DFT results

Crystal  Symmetry  Case  Functional  Remark  Result
Li2CaAg2P2  R-3m  (11-20) surface, 10.6 Å film  DFT-PBEsol  -  CBM depth below vacuum 4.11 eV
Sc6IrCo5  Cmmm  (010) surface, 19.7 Å film  BEEF-vdW  -  theoretical band gap 0.00 eV
ordered PbSnSeS0.5Te0.5  Amm2  -  r²SCAN+rVV10+SOC  doubtful: the cell and its end members may not have kept one structure  mixing enthalpy with respect to Amm2 Pb2Sn2S3Te and Amm2 Pb2Sn2Se3Te 5.253 meV per atom
CdAt2  R-3m  -  DFT (LDA)  -  average electron effective mass 0.11 m_0
InGa4AlP6  Pmm2  neutral P vacancy (site 1 of 6), 24-atom cell, from the pure elements  DFT-HSE06  doubtful: it includes the strain energy of another functional's geometry  defect formation enthalpy ΔH_f 3.51 eV
ordered ZnS0.2Te0.1Se0.7  C2  dopant pair: middle  GW (G₀W₀@r²SCAN)  -  theoretical maximum bandgap in the neighbourhood of the Fermi energy 2.443 eV; theoretical E_LUMO − E_HOMO 2.443 eV
ordered ZnSn0.25Si0.75P2  C2  -  PET-OMAD-S (machine-learned potential)  -  mixing enthalpy with respect to I-42d ZnSnP2 and I-42d ZnSiP2 13 meV per atom
MoCo3Si5(11-20) surface  P3m1  3.8 Å thin film  DFT-r2SCAN  -  surface energy σ 2.16 J m⁻²
Ni2Mn3O8  C2/m  -  DFT-HSE06  -  theoretical maximum bandgap in the neighbourhood of the Fermi energy 2.995 eV; theoretical E_LUMO − E_HOMO 2.995 eV; max. atomic spin moment m_s 2.720 μB
3R-NbSe2  -  point defect S_Se (site 1 of 2), on 1 of 32 sublattice sites  GFN1-xTB (tight binding)  doubtful: it relaxed to a cell whose proportions differ from the given one's by over 8%  average DOS within approximately ±0.4 eV of the Fermi level 1.074 states/eV per atom
Heusler MnFe2Si  -  point defect Zn_Mn, x_Zn = 25%  DFT-PBEsol  -  a-axis length 5.523 angstrom; average distance from the impurity site to the 8 nearest atoms 2.432 angstrom; lattice volume change on a per-atom basis 0.168 %
ordered SnSe0.25Te0.75  P2/c  neutral point defect Vac_Te (site 3 of 3), 32-atom cell, μ_i = μ_i(pure element)  DFT-PBEsol  doubtful  defect formation enthalpy ΔH_f 1.80 eV